First-principles data

Crystal & System & Method & Remark & Result \\
\hline
loss of one H atom from adsorbed CH$_{3}$C(CH$_{2}$)NH$_{2}$ to the Ni/Si-terminated NiSi(111) surface, leaving CH$_{3}$C(CH$_{2}$)NH* and H* & - & RPBE//rev-vdW-DF2 & not checked against measurements & reaction energy with each species adsorbed separately -0.34 eV \\
reaction Ru(cymene)(chd)* → Ru(chd)* + cymene* on Ru(0001) & chd: 1,3-cyclohexadiene, cymene: p-cymene & r²SCAN+rVV10//rev-vdW-DF2 & this method puts whole depositions too far uphill & reaction energy with each species adsorbed separately -2.80 eV \\
SiCl$_{3}$CH$_{3}$* → CH$_{3}$* + SiCl$_{3}$* on Cu(111) & - & optB88-vdW//rev-vdW-DF2 & not checked against measurements & reaction energy with each species adsorbed separately 0.60 eV \\
stepped 4H-SiC(000$\bar{1}$) surface with bilayer steps, H-terminated except at the reaction site & reaction SiHCl(g) → SiHCl* (addition to dangling bonds; the Si atom bridges the two sites) at an atom of a step's edge and a top atom bonded to it (bare Si and bare C), lateral cell area of 2.62 nm² & r²SCAN+rVV10 & not checked against measurements; other bonds change too & product energy referenced to the separated reactants -3.19 eV \\
the reaction CH3C* → CH2C* + H* on Mo(110) & - & r²SCAN+rVV10//rev-vdW-DF2 & not checked against measurements & reaction energy with each species adsorbed separately -0.20 eV \\
amorphous Si3N4 & reaction Si-N + H2 → Si-H + H-N of one molecule with one Si-N bond, at one 1.74 Å bond picked as typical, with the attacked Si bonded to 4 N, and the leaving N to 3 Si at angles of 93° and 145° to the bond & r²SCAN on r²SCAN+rVV10 geometries & the same calculation in r2SCAN+rVV10 missed its lab check on reaction energies; a learned potential made the glass; the attacked bond doesn't fully break & energy of the product minus that of the free molecule plus the empty glass 1.24 eV \\
elementary step COOH* → CO* + OH* on θ-CuAl$_{2}$(001) with Al termination & - & optB88-vdW//rev-vdW-DF2 & not checked against measurements & reaction energy with each species adsorbed separately -0.79 eV \\
reaction cod* → cyclo[CCH2CH2CHCHCH2CH2CH]* + H* on Ir(211) & cod: 1,5-cyclooctadiene & RPBE//rev-vdW-DF2 & not checked against measurements & reaction energy with each species adsorbed separately -0.30 eV \\